Calculations on H2PO4⁻-mediated Al–O bond cleavage in the Al(OH)2(H2O)-OSi(OH)3 cluster model of aluminum silicate in aqueous solution (1 M etchant, 3 more waters treated explicitly, bond from the metal to the incoming group forms first) with PBE0-D3(BJ)/SMD//B3LYP-D4 (remark: this method missed its lab check; in ωB97M-V/SMD it lies below a neighboring minimum, so is no barrier from that side; includes the metal's uptake of water; the metal may hold too few waters; forms with a further bridge, which can be much lower, were left out) yield a Gibbs energy of the second transition state relative to the separated reactants (H transfer, 25 °C) of -33.8 kJ/mol.
With PBEsol + Boltzmann transport, we obtain for hexagonal AlLuPd in P-62m, hexagonal (remark: the same calculation in r2SCAN missed its lab check; the lattice has imaginary phonons at 295 K in one or more functionals) an electron mean free path at 295 K, as ρλ over the phonon-limited resistivity (along a) of 4.85 nm, an electron mean free path at 295 K, as ρλ over the phonon-limited resistivity (along c) of 4.65 nm, a current-weighted electron mean free path at 295 K (along a) of 5.27 nm and a current-weighted electron mean free path at 295 K (along c) of 5.27 nm.
Calculations on the formation of the CF3CFI⁺/F⁻ ion pair in electron collisions with free C2F5I molecules (parent molecule: pentafluoroiodoethane) with B2GP-PLYP-D3(BJ)//ωB97X-D3(BJ) (remark: not checked against measurements) yield a thermochemical threshold energy at 0 K of 9.97 eV.
With B3LYP-D4/C-PCM with no outer waters, we obtain for [CdF(H2O)5]+ in water (octahedral, S = 0) a highest harmonic wavenumber of 3831 cm-1.
With RPBE on rescaled r2SCAN geometries, we obtain for a free-standing 0.44 nm diameter [100] nanowire of Mo in Im-3m (3 atoms per repeat) (remark: this method missed its lab check on elements' work functions; partly reconstructed from the ideal cut) a work function of 3.54 eV.
With transition-state theory on rev-vdW-DF2//r2SCAN+rVV10, we obtain for bis(ethylcyclopentadienyl)ruthenium adsorbed on a full inhibitor layer of butanal (bound by butanal → C4H7O* + ½ H2; 3.8 per nm²), less one molecule per cell, on Ru (0001), bare (simulation cell cross-section 1.57 nm²) (remark: not checked against measurements; the inhibitors move aside, over an unknown barrier; with estimated vibrations) a Arrhenius activation energy of molecular desorption (250 °C) of 0.70 eV, a log10 of the rate constant of molecular desorption in s⁻¹ (150 °C) of 9.8, a log10 of the rate constant of molecular desorption in s⁻¹ (250 °C) of 11.5 and a log10 of the rate constant of molecular desorption in s⁻¹ (350 °C) of 12.5.
Calculations on N_O in amorphous Ga-Zn oxide (Ga:Zn = 5:1) (O site, originally CN = 3 with r(O–Ga) = 1.79, 1.88, 1.91 Å, EC − EF = 0, w.r.t. ½N2 and ½O2) with hybrid DFT (HSE06) (remark: a learned potential made the glass; not checked against measurements, and a related check on crystals missed; a single hole may be bound too weakly; one site in one model) yield a formation energy (charge 0) of 4.65 eV.
Calculations on the CoBr⁻ + Br dissociation channel of electron attachment to an isolated CoBr2 molecule with r2SCAN-D4//ωB97X-D3(BJ) (remark: not checked against measurements; a ground state's spin is unsure) yield a thermochemical threshold energy at 0 K of 2.16 eV.
Calculations on a gain peak (mostly the antisymmetric deformation of CH3 bonded to Si) in the infrared difference spectrum (after less before, reacting groups only, field normal to the surface, 20 cm-1 line width) of the step O-H* + SiMe3Cl → O-SiMe2Cl* + CH4 on SiO2(101) (α-cristobalite, 4.9 single silanols/nm²) (supercell cross-section 1.6 nm²) with r2SCAN+rVV10 (remark: such values missed their lab check in r2SCAN+rVV10; the product may have lower forms) yield a harmonic wavenumber of 1443 cm-1.
Calculations on the reaction B2H6 → B2H6* (in which its B-H bond parts) on amorphous Si3N4 with 4.3 NH2 and 4.3 NH per nm² (1.16 nm² cell, gas at 10 Pa) with transition-state theory on ωB97M-V//r2SCAN+rVV10 (remark: r2SCAN+rVV10 missed its lab check on sticking probabilities; its edge-sharing tetrahedra may be unusually reactive; one patch of a glass that a learned potential made; other bonds change too; the product can fall back, so it assumes a further step that takes 1 s; the slab has a lower form) yield a log10 of the net rate per site in s⁻¹, ignoring competing reactions (150 °C) of -1.3, a log10 of the net rate per site in s⁻¹, ignoring competing reactions (250 °C) of -3.3, a log10 of the net rate per site in s⁻¹, ignoring competing reactions (350 °C) of -4.7 and a log10 of the net rate per site in s⁻¹, ignoring competing reactions (450 °C) of -5.7.
Calculations on the reaction AlH3Cl* + TiCl3* → TiHCl3* + AlH2Cl* on Al-terminated Al3Ti(110) with RPBE//rev-vdW-DF2 (remark: the saddle is only one stage's, and another may be higher; DFT didn't follow the whole path) yield an activation barrier from the separately adsorbed reactants of 0.71 eV.
With HSE06 on r2SCAN geometries, we obtain for an O atom (bonded to 3 In and 1 Zn at 1.94 to 2.33 Å) in melt-quenched amorphous InGaZnO4 (quench rate 270 K/ps) (undefected host, quenched structure no. 5) (remark: such values missed their lab check; a learned potential made the glass) a quadrupole coupling C_Q of ¹⁷O of 2.09 MHz.
With PBE0-D3(BJ)//ωB97X-D3(BJ), we obtain for the reactant complex of the gas-phase reaction HfCpCl3 + SiH3NHSiH3 → Hf(N(SiH3)2)Cl3 + CpH (singlet; second reactant: a molecular model of an imide bridge; surface modeled: silicon nitride) (remark: not checked against measurements) an enthalpy at 298 K relative to the separated reactants of -32.2 kJ/mol.
With HSE06 on r2SCAN geometries, we obtain for an O atom (bonded to 2 In, 1 Ga and 1 Zn; 3.76 Å from the defect) at an O vacancy holding one H (charge +1; as H on metal; the missing O was bonded to 3 In and 1 Ga; nearest metals In at 1.9 Å, In at 2.2 Å, In at 2.6 Å, Ga at 2.7 Å and In at 3.8 Å) in amorphous In-Ga-Zn oxide (In:Ga:Zn = 3:2:1) (remark: such values missed their lab check; a learned potential made the glass) a quadrupole coupling C_Q of ¹⁷O of -2.55 MHz.
With r2SCAN-D4/SMD//B3LYP-D4, we obtain for the cleavage of the Si-H bond in Si(OH)F2-H by aqueous F⁻ (microsolvated by 3 extra waters, 1 mol/L etchant, associative route) (remark: this method missed its lab check) a Gibbs energy of the reactant complex relative to the separated reactants (25 °C) of 6.7 kJ/mol, a Gibbs energy of the intermediate relative to the separated reactants (adduct, 25 °C) of -15.6 kJ/mol, a Gibbs energy of the second transition state relative to the separated reactants (Si-O forms, Si-H breaks and 3 H transfers, 25 °C) of 63.0 kJ/mol and a Gibbs energy of the product complex relative to the separated reactants (25 °C) of -106.3 kJ/mol.
Calculations on an O atom (bonded to 3 In at 2.05 to 2.11 Å) in amorphous In2O3 (undefected host, quenched structure no. 1) with LAK on r2SCAN geometries (remark: such values missed their lab check; a learned potential made the glass) yield a quadrupole coupling C_Q of ¹⁷O of 3.91 MHz.
With DFT (r2SCAN), we obtain for interstitial Ga in a-Si:H with 10 at.% H (net charge +1, mean of per-cell minimum-energy sites) (remark: this method missed its lab check; a learned potential made the glass) a distance from Ga to its nearest atom of 2.44 Å.
With DFT (r2SCAN), we obtain for an extra magnesium atom in porous organosilicate glass (SiCOH) with a 2:3 methyl-to-Si ratio (q = +2 e, averaged over the simulation cells) (remark: not checked against measurements; the glass is a bond-switching model) a barrier to migrate 10 Å from its lowest site of 1.90 eV.
Calculations on the (01-12) surface of AlN in P63mc (wurtzite structure, 18.3 Å slab, with a stepped cut in a cell of 6.21 × 7.96 Å at 67°, on one of the slab's two faces, for the N atom 0.27 Å below the outermost atom) with DFT (r2SCAN) (remark: may depend on the slab's thickness) yield a Bader charge of -2.31 e and a shortest N-Al distance of 1.754 Å.
With r2SCAN + Boltzmann transport with a constant mean free path, we obtain for hexagonal B2Rh6Sn5 in P-62m, hexagonal (relaxed using the r2SCAN functional) (remark: this method missed its lab check; the bands' parts of the mean Hall coefficient nearly cancel, so unequal scattering could change even its sign) an ordinary weak-field Hall coefficient at 295 K (negative if electron-like) (field along a) of 3.08 ×10⁻¹⁰ m³/C, an ordinary weak-field Hall coefficient at 295 K (negative if electron-like) (field along c) of -2.02 ×10⁻¹⁰ m³/C and an ordinary weak-field Hall coefficient at 295 K (negative if electron-like) (averaged over directions) of 1.38 ×10⁻¹⁰ m³/C.
Calculations on CCN on Si-terminated C54-TiSi2(111) with RPBE//rev-vdW-DF2 (remark: the same calculation in rev-vdW-DF2 missed its lab check; the surface itself rearranges) yield a formation energy (against CH4(g), NH3(g) and H2(g)) of 4.52 eV.
With DFT (r2SCAN), we obtain for polar orthorhombic (Pca21) ZrO2 with Ca on 3.12% of the cation sites and compensating vacancies on 1.56% of the O sites ((111) film at +3% biaxial strain, one quasi-random Zr31CaO63 cell) (remark: not checked against measurements) a lattice constant a of 5.352 Å, a lattice constant b of 5.141 Å and a lattice constant c of 5.156 Å.
Calculations on the reaction Al* + 3 F* + C2H6(g) → Al vacancy + AlF2(C2H5)(g) + HF(g) at a top Al atom (originally bonded to 5 F) on five-coordinate site of α-AlF3(01-12) (1.92 nm^2 surface supercell) with HSE06-D3(BJ)//r2SCAN+rVV10 (remark: r2SCAN+rVV10 missed its lab check on which materials etch) yield an overall reaction energy per atom removed of 6.96 eV.
With optB88-vdW//rev-vdW-DF2, we obtain for the loss of one H atom from adsorbed CH3CH2OH to the Rh(111) surface, leaving CH2CH2OH* and H*, at a CO precoverage of 9.9 per nm² (cell cross-section 1.01 nm^2) (remark: the same calculation in rev-vdW-DF2 missed its lab check on clean surfaces' barriers) an activation barrier from the adsorbed reactant of 1.17 eV, a reverse activation barrier from the separately adsorbed products of 0.48 eV and an energy of the transition state less that on the clean surface, both relative to the gas of 0.39 eV.